First-principles data

Calculations on Mn4GaSe8 (F-43m) with r2SCAN, at 300 K with vibrations yield a volume at 300 K with vibrations by r2SCAN of 22.44 Å³ per atom.
With r2SCAN+U, we obtain for TiVO4 (#12) a formation energy of -2.86 eV/atom.
With GGA-PBEsol, we obtain for the Ac2NTe(0 0 1) surface (#129) a surface energy of 0.36 J/m2.
Calculations on KSc3Ta2W2O16 (#13) with r²SCAN yield a magnetic moment of 0.00 μB/atom.
Calculations on the K2NiC2(10-10) surface (#164) with r²SCAN (remark: on (10−10), next to Ni) yield a barrier to splitting gaseous H2 in r2SCAN of 0.16 eV, a barrier to splitting adsorbed H2 in r2SCAN of 0.23 eV, a transition-state energy for splitting H2 in r2SCAN of 0.16 eV and an energy of H2's fragments side by side in r2SCAN of 0.12 eV.
With r²SCAN, we obtain for the VMnCo2(1 1 1) surface (#225) a surface energy of 2.96 J/m2.
Calculations on Re5RuAl7 (#129) with GGA-PBEsol yield a density of 11.18 g/cm³, an energy above competing phases of 9 meV/atom and a states at Fermi level of 0.12 per eV per atom.
With r²SCAN, we obtain for Sr3As2O6 (#166) a bulk modulus of 75 GPa.
Calculations on RbLiO (#64) with r2SCAN+rVV10 yield a magnetic moment of 0.00 μB/atom.
With r2SCAN+rVV10, we obtain for ordered Cd0.75Zn0.25O (#155) a magnetic moment of 0.00 μB/atom.
Calculations on a nitrogen dopant on an oxygen site in Cu5AuGa2Al4O12 (#10) with the study of a defect (r2SCAN, against HSE06's band edges) yield a defect's formation energy in mid-gap, under the growth that favours it of 2.99 eV.
Calculations on CsRuRh3GeAs2 (Cmmm) with r²SCAN yield a magnetic moment of 0.00 μB/atom.